First-principles data

Calculations on an isolated slab with 6 metal-atom layers built from bulk ferroelectric Pca21 Hf0.5Zr0.5O2 in the (100) orientation (polar axis c, Hf and Zr in alternate planes, 1×2 cell, bare, doped with 2 Ga for Hf and 1 O vacancy per 51 Å² cell, dopants in the second cation layer at the face with the lower vacuum level before doping) with r²SCAN+rVV10 (remark: not checked against measurements; the doped film is only metastable) yield an E_sol(Ga) per Ga, β-Ga2O3 absorbed, monoclinic HfO2 expelled of 0.542 eV per Ga and a vacuum-level offset relative to its undoped value (high-E_vac face minus low-E_vac face, labelled prior to doping) of -0.05 eV.